Crystal  Case  Method  Remark  Result
one Ar atom on free-standing graphene with a single C vacancy  at the transition state for passing through  r²SCAN+rVV10  -  highest harmonic vibrational frequency of the guest (sheet fixed) 337 cm^-1; harmonic wavenumber ν̃ of the 2nd highest guest mode (rigid membrane) 228 cm^-1; imaginary vibrational frequency along the pathway with the membrane atoms frozen 196 cm^-1
one O2 molecule on free-standing single-layer graphene with one O-substituted nanopore (six C atoms of one ring removed, 6 edge C → O)  at the maximum of the minimum-energy path through the sheet  r²SCAN+rVV10  -  highest harmonic vibrational frequency of the guest (sheet fixed) 1650 cm^-1; harmonic wavenumber ν̃ of the 2nd highest guest mode (rigid membrane) 169 cm^-1; ω_harm of the guest (3rd highest mode, frozen sheet) 162 cm^-1; ω_harm of the guest (frozen membrane, 4th highest mode) 109 cm^-1; ω_harm of the guest (frozen membrane, 5th highest mode) 107 cm^-1
one CO2 molecule on free-standing monolayer h-BN with a triangular nine-atom hole (six B and three N) whose 9 rim atoms each carry one H  at the transition state for passing through  r²SCAN+rVV10  within the noise  ω_harm of the guest (frozen membrane, 5th highest mode) 95 cm^-1; ω_harm of the guest (frozen membrane, 6th highest mode) 73 cm^-1; ω_harm of the guest (frozen membrane, 7th highest mode) 58 cm^-1; ω_harm of the guest (frozen membrane, 8th highest mode) 5 cm^-1; imaginary vibrational frequency along the pathway with the membrane atoms frozen 70 cm^-1
one He atom on free-standing graphene with a divacancy whose 4 rim atoms are replaced by N  at the maximum of the minimum-energy path through the sheet  r²SCAN+rVV10  -  highest harmonic vibrational frequency of the guest (sheet fixed) 824 cm^-1; harmonic wavenumber ν̃ of the 2nd highest guest mode (rigid membrane) 726 cm^-1; imaginary vibrational frequency along the pathway with the membrane atoms frozen 477 cm^-1
one He atom on free-standing pristine monolayer InSe  at the maximum of the minimum-energy path through the sheet  r²SCAN+rVV10  -  highest harmonic vibrational frequency of the guest (sheet fixed) 611 cm^-1; harmonic wavenumber ν̃ of the 2nd highest guest mode (rigid membrane) 604 cm^-1; imaginary vibrational frequency along the pathway with the membrane atoms frozen 274 cm^-1
single NO molecule on a pristine freestanding hexagonal SiO2 bilayer  at the maximum of the minimum-energy path through the sheet  r²SCAN+rVV10  -  highest harmonic vibrational frequency of the guest (sheet fixed) 1989 cm^-1; harmonic wavenumber ν̃ of the 2nd highest guest mode (rigid membrane) 245 cm^-1; ω_harm of the guest (3rd highest mode, frozen sheet) 234 cm^-1; ω_harm of the guest (frozen membrane, 4th highest mode) 202 cm^-1; ω_harm of the guest (frozen membrane, 5th highest mode) 127 cm^-1; imaginary vibrational frequency along the pathway with the membrane atoms frozen 110 cm^-1
one Si atom on unsupported defective graphene (single C vacancy)  at the maximum of the minimum-energy path through the sheet  r²SCAN+rVV10  -  highest harmonic vibrational frequency of the guest (sheet fixed) 810 cm^-1; harmonic wavenumber ν̃ of the 2nd highest guest mode (rigid membrane) 809 cm^-1